{"compound": "wurtzite AlN", "system": "O(N)–Y(Al) center, charge 0, spin 1/2, about C1 symmetry, nucleus: Al with 3 N at 1.90 to 1.92 Å and 1 O at 2.01 Å, with the most spin", "method": "DD-PBE0 on HSE06 geometries", "remark": "this charge is never the stable one; the isotropic part lacks core polarization", "isotropic ²⁷Al hyperfine coupling a [MHz]": 226, "axial ²⁷Al hyperfine coupling b (A∥ = a + 2b) [MHz]": 20.3}
{"compound": "theta-Al2O3", "space_group": "C2/m", "system": "N(O)–v(Al) center, charge -3, spin 1/2, on the Al site with 4 O at a mean 1.77 Å and the O site with 3 Al at a mean 1.83 Å, about Cs symmetry, nucleus: Al with 6 O at 1.84 to 1.97 Å, part of the defect, 3.87 Å from the atom with the most spin", "method": "r²SCAN on HSE06 geometries", "remark": "the isotropic part lacks core polarization", "isotropic ²⁷Al hyperfine coupling a [MHz]": -0.04, "axial ²⁷Al hyperfine coupling b (A∥ = a + 2b) [MHz]": 0.40}